Relaxed structures from a DFT study of these cases:
- interstitial P in RhAl (Pm-3m)
- a neutral Al vacancy in RhAl (Pm-3m)
- P trapped at a vacancy of Al in RhAl (Pm-3m)
- a neutral Rh vacancy in RhAl (Pm-3m)
- P trapped at a vacancy of Rh in RhAl (Pm-3m)
- P migration by the interstitial mechanism in RhAl (Pm-3m)

They can include metastable forms, forms that only their symmetry keeps from distorting, and reference structures, such as a clean host or a free molecule. Many lattices were held, and may come from another functional. Learned potentials proposed many of the starting structures, and made any amorphous part.

A supercell (54 Al, 1 P and 54 Rh atoms), relaxed in r2SCAN:
109
Lattice="8.9405 0 8.9405 0 8.9405 8.9405 0 -8.9405 8.9405" pbc="T T T"
Rh 0.046 -0.013 2.98
Al 1.479 -1.552 4.518
Al 1.356 1.49 5.004
Rh 5.945 0.002 5.947
Rh 3 -0.052 6
Al 1.489 -4.464 7.428
Al 4.458 1.49 7.448
Al 1.489 -1.496 7.473
Al 4.479 -1.494 7.46
Al 1.489 4.476 7.473
Al 1.496 1.49 7.569
Rh 5.97 -2.958 8.938
Rh 2.984 -2.949 8.93
Rh 5.957 0.007 8.932
Rh 5.957 2.973 8.932
Rh 2.984 5.929 8.93
Rh 2.985 0.004 8.964
Rh 2.985 2.976 8.964
Al 1.356 -7.451 9.898
Al 1.479 -4.408 10.383
Al 4.519 -4.386 10.384
Al 1.487 -1.466 10.437
Al 4.481 -1.455 10.437
Al 7.467 -1.478 10.439
Al 4.479 1.49 10.436
Al 7.466 1.49 10.418
Al 1.487 4.446 10.437
Al 4.481 4.435 10.437
Al 1.479 7.388 10.383
Al 1.483 1.49 10.45
P 2.004 -7.451 11.922
Rh 0.046 -5.947 11.92
Rh 5.952 -5.944 11.921
Rh 3.08 -5.561 11.92
Rh 0.007 -2.968 11.921
Rh 5.979 -2.943 11.921
Rh 2.993 -2.837 11.921
Rh 2.983 0.037 11.921
Rh 5.984 0.017 11.921
Rh 2.983 2.943 11.921
Rh 5.984 2.963 11.921
Rh 2.993 5.817 11.921
Rh 0.007 5.948 11.921
Rh 5.979 5.923 11.921
Rh 3.081 8.541 11.92
Al 4.393 -7.451 13.365
Al 7.444 -4.468 13.398
Al 1.487 -1.466 13.404
Al 4.481 -1.455 13.404
Al 7.467 -1.477 13.402
Al 1.483 1.49 13.391
Al 4.48 1.49 13.406
Al 7.467 1.49 13.423
Al 1.488 4.446 13.404
Al 4.481 4.435 13.404
Al 7.467 4.457 13.402
Al 1.479 -4.408 13.459
Al 4.519 -4.386 13.457
Al 4.519 7.366 13.457
Rh 5.945 -5.963 14.888
Rh 3 -5.908 14.941
Rh 5.97 -2.958 14.903
Rh 8.931 -2.996 14.906
Rh 2.984 -2.949 14.911
Rh 2.985 0.004 14.877
Rh 5.957 0.007 14.909
Rh 2.985 2.976 14.877
Rh 5.957 2.973 14.909
Rh 2.984 5.929 14.911
Rh 5.97 5.938 14.903
Rh 8.931 5.976 14.906
Rh 8.882 -0.06 14.989
Rh 8.882 3.04 14.989
Al 7.421 -4.462 16.35
Al 1.496 1.49 16.273
Al 7.428 -7.451 16.351
Al 4.479 -4.466 16.401
Al 1.489 -1.496 16.369
Al 4.479 -1.494 16.381
Al 7.421 -1.499 16.432
Al 4.458 1.49 16.394
Al 7.428 1.49 16.431
Al 4.479 4.474 16.381
Al 7.42 4.479 16.432
Al 7.421 7.442 16.35
Rh 8.882 -5.901 17.793
Rh 3 -0.052 17.841
Rh 3 3.032 17.841
Rh 8.882 8.881 17.793
Rh 5.97 -3.003 17.879
Rh 8.931 -2.965 17.876
Rh 5.945 0.002 17.894
Rh 8.924 0.001 17.917
Rh 5.945 2.978 17.894
Rh 8.924 2.979 17.917
Rh 8.931 5.945 17.876
Al 4.519 -1.574 19.324
Al 7.467 -4.483 19.38
Al 7.444 -1.492 19.384
Al 4.393 1.49 19.417
Al 7.422 1.49 19.398
Al 7.444 4.472 19.384
Rh 5.952 -0.017 20.861
Rh 8.929 0.002 20.861
Rh 8.929 2.978 20.861
Al 7.444 -1.492 22.338
Al 7.422 1.49 22.325
Rh 8.924 0.001 23.806
Rh 8.924 2.979 23.806

A supercell (53 Al, 1 P and 54 Rh atoms), relaxed in r2SCAN:
108
Lattice="8.9405 0 8.9405 0 8.9405 8.9405 0 -8.9405 8.9405" pbc="T T T"
Rh 0.042 0.041 3.022
Rh 2.94 0.04 3.021
Rh 0.041 2.94 3.021
Al 1.491 -1.546 4.471
P 1.491 1.49 4.471
Rh 0.041 0.04 5.921
Rh 2.94 0.042 5.92
Rh 0.043 2.939 5.92
Rh 2.941 2.94 5.921
Rh 2.984 -2.975 5.964
Rh 5.955 -0.003 5.964
Al 1.491 -1.489 7.449
Al 4.464 -1.483 7.445
Al 4.47 1.49 7.449
Al 1.491 4.469 7.449
Al 1.491 -4.469 7.453
Al 1.491 1.49 7.508
Rh 2.983 -5.958 8.947
Rh -0.001 -2.98 8.941
Rh 2.983 -2.98 8.941
Rh 5.961 -2.98 8.941
Rh 2.983 -0.003 8.935
Rh 5.961 -0.002 8.941
Rh 8.939 -0.003 8.947
Rh 2.983 2.982 8.935
Rh 5.961 2.981 8.941
Rh -0.001 5.96 8.941
Rh 2.983 5.96 8.941
Al 1.491 -7.451 10.374
Al 1.491 -4.472 10.433
Al 4.464 -4.478 10.438
Al 1.491 -1.492 10.43
Al 4.473 -1.493 10.429
Al 7.458 -1.483 10.438
Al 1.491 1.49 10.437
Al 4.472 1.49 10.43
Al 7.453 1.49 10.433
Al 1.491 4.471 10.43
Al 4.474 4.473 10.429
Al 1.491 7.452 10.433
Rh 5.955 -5.958 11.919
Rh 2.983 -2.986 11.919
Rh 5.961 -2.981 11.921
Rh 8.939 -2.975 11.919
Rh 2.983 -0.002 11.92
Rh 5.966 -0.003 11.919
Rh 2.983 2.982 11.92
Rh 5.966 2.982 11.919
Rh 2.983 5.965 11.919
Rh 5.961 5.96 11.921
Rh 2.939 -6.001 11.963
Al 4.527 -7.451 13.411
Al 4.469 -4.473 13.412
Al 7.45 -4.47 13.412
Al 1.491 -4.414 13.411
Al 1.491 -1.485 13.411
Al 4.472 -1.491 13.411
Al 7.453 -1.488 13.411
Al 1.491 1.49 13.411
Al 4.465 1.49 13.411
Al 7.395 1.49 13.411
Al 1.491 4.465 13.411
Al 4.472 4.471 13.411
Al 7.453 4.468 13.411
Al 4.469 7.453 13.411
Rh 5.956 -5.958 14.904
Rh 8.939 -5.958 14.903
Rh 2.984 -2.985 14.904
Rh 5.961 -2.98 14.902
Rh 8.939 -2.975 14.904
Rh 2.983 -0.002 14.903
Rh 5.966 -0.003 14.904
Rh 2.983 2.982 14.903
Rh 5.967 2.983 14.904
Rh 5.961 5.96 14.902
Rh 8.939 5.955 14.904
Al 7.45 -7.451 16.393
Al 4.464 -4.477 16.385
Al 7.449 -4.468 16.394
Al 1.491 -1.492 16.393
Al 4.473 -1.493 16.394
Al 7.458 -1.483 16.385
Al 1.491 1.49 16.386
Al 4.472 1.49 16.393
Al 7.453 1.49 16.39
Al 4.473 4.472 16.394
Al 7.458 4.463 16.385
Al 7.449 7.448 16.394
Rh 8.939 -5.958 17.887
Rh 5.961 -2.98 17.882
Rh 2.983 -0.003 17.887
Rh 5.961 -0.002 17.882
Rh 8.939 -0.003 17.876
Rh 5.961 2.981 17.882
Rh 8.939 2.982 17.876
Al 7.458 -4.478 19.378
Al 4.464 -1.483 19.378
Al 7.449 -1.493 19.369
Al 4.469 1.49 19.373
Al 7.45 1.49 19.37
Al 7.449 4.473 19.369
Rh 8.939 -2.986 20.859
Rh 5.956 -0.003 20.859
Rh 8.939 -0.002 20.86
Rh 8.939 2.982 20.86
Al 7.45 -1.491 22.352
Al 7.457 1.49 22.352
Rh 8.939 -0.002 23.844

A supercell (54 Al, 1 P and 53 Rh atoms), relaxed in r2SCAN:
108
Lattice="8.9405 0 8.9405 0 8.9405 8.9405 0 -8.9405 8.9405" pbc="T T T"
Rh 0.001 -2.982 2.985
Rh -0.001 0.001 3.017
Rh 2.982 0.001 2.983
Rh 0.001 2.982 2.983
Al 1.488 -1.486 4.474
Al 1.487 1.487 4.474
Rh 0.001 -2.979 5.963
Rh 2.977 -2.976 5.965
Rh 0.001 0.001 5.986
Rh 2.981 0.001 5.962
Rh 0.001 2.981 5.963
Rh 2.978 2.977 5.965
Al 1.489 -4.47 7.455
Al 1.489 -1.487 7.456
Al 4.471 -1.488 7.454
Al 1.489 1.489 7.456
Al 4.472 1.489 7.455
Al 1.489 4.472 7.455
Rh 2.979 -5.961 8.941
Rh -0.001 -5.93 8.94
Rh 0.001 -2.961 8.941
Rh 2.98 -2.979 8.941
Rh 5.96 -2.98 8.941
Rh 0.002 0.002 8.942
Rh 2.966 0.001 8.941
Rh 5.939 0 8.94
Rh 0.001 2.967 8.941
Rh 2.98 2.98 8.941
Rh 5.962 2.98 8.941
Rh 0 5.942 8.94
Rh 2.981 5.961 8.941
Al 1.492 -7.449 10.434
Al 1.489 -4.47 10.426
Al 4.47 -4.47 10.428
Al 1.489 -1.487 10.426
Al 4.471 -1.488 10.427
Al 7.441 -1.499 10.445
Al 1.489 1.489 10.426
Al 4.472 1.489 10.426
Al 7.446 1.496 10.44
Al 1.489 4.473 10.426
Al 4.471 4.471 10.428
Al 1.497 7.446 10.439
Rh 2.985 -5.955 11.928
Rh 0.001 -2.979 11.918
Rh 2.977 -2.976 11.916
Rh 5.955 -2.986 11.929
Rh 0.001 0.001 11.899
Rh 2.981 0.001 11.919
Rh 5.958 0 11.925
Rh 0.001 2.981 11.918
Rh 2.977 2.978 11.916
Rh 5.956 2.986 11.928
Rh 2.986 5.956 11.928
Al 4.47 -7.45 13.41
Al 1.49 -4.47 13.41
Al 4.47 -4.47 13.41
Al 7.451 -4.47 13.411
Al 1.488 -1.487 13.407
Al 4.471 -1.489 13.411
Al 7.453 -1.487 13.416
Al 1.488 1.488 13.408
Al 4.471 1.491 13.411
Al 7.454 1.488 13.415
Al 1.491 4.471 13.411
Al 4.47 4.47 13.41
Al 7.451 4.47 13.41
Al 4.47 7.451 13.41
Rh 5.958 -8.939 14.896
Rh 5.955 -5.954 14.893
Rh 0.001 -2.982 14.896
Rh 2.986 -2.985 14.893
Rh 5.964 -2.976 14.905
Rh 0 0 14.869
Rh 2.982 0.001 14.897
Rh 5.961 0.001 14.903
Rh 0.001 2.982 14.897
Rh 2.986 2.986 14.894
Rh 5.964 2.978 14.905
Rh 5.954 5.954 14.892
Al 7.442 -7.439 16.38
Al 4.471 -4.47 16.395
Al 7.452 -4.469 16.395
Al 1.504 -1.499 16.382
Al 4.472 -1.488 16.395
Al 7.454 -1.487 16.396
Al 1.498 1.497 16.386
Al 4.471 1.489 16.396
Al 7.454 1.489 16.396
Al 4.47 4.47 16.394
Al 7.452 4.472 16.395
Al 7.436 7.437 16.375
Rh 5.962 -2.979 17.881
Rh 3.011 -0.001 17.88
Rh 5.98 0.001 17.881
Rh 5.962 2.98 17.881
P 8.924 8.925 17.866
Al 7.452 -4.47 19.367
Al 4.471 -1.488 19.367
Al 7.454 -1.487 19.366
Al 4.47 1.489 19.366
Al 7.454 1.489 19.366
Al 7.453 4.472 19.367
Rh 5.964 -2.976 20.857
Rh 5.961 0.001 20.859
Rh 5.964 2.978 20.857
Al 7.453 -1.487 22.347
Al 7.453 1.489 22.347
